HSE06 predicts that MgCu2Au (F222, orthorhombic) has a calculated band gap of 0.0 eV. MS0 predicts that Be substituting for B (6-fold site) in alpha-B (R-3m) (2.08% Be) has a net spin moment of the cell of 0.999 μB and a largest spin moment on one atom of 0.289 μB. LDA gives a sheet of stibnite Sb2S3 (Pnma) (1 layer) a calculated smallest direct gap of 1.145 eV. When bulk Sb2S3 (Pnma) is measured, the smallest direct gap is 1.72 eV (single crystal, optical absorption). LDA predicts that a two-dimensional crystal of Sn3S3Se2Te (Cm, monoclinic) (1-layer) (remark: doubtful) has an ionization energy of 5.9 eV. BEEF-vdW gives GaZn2AgS2Se2 (Cm, monoclinic) a volume of 24 Å³/atom. rev-vdW-DF2 predicts that InAuPdY (F-43m, cubic) has a density of states within about 0.2 eV of the Fermi level of 0.525 states/eV per atom and a mean Fermi velocity of 6.826 10⁵ m/s. r²SCAN gives Lu7LaSi8O28 (P1, triclinic) (remark: doubtful) a hole mass (harmonic mean over directions) of 4.371 m_e. HSE06 predicts that a (1 0 0) slab of Pd2CoFe (I4/mmm, tetragonal) (film thickness 3.7 Å) (remark: doubtful: the cells may be in different spin or electronic states, so their differences needn't come from the stated change) has a work function of 4.7 eV.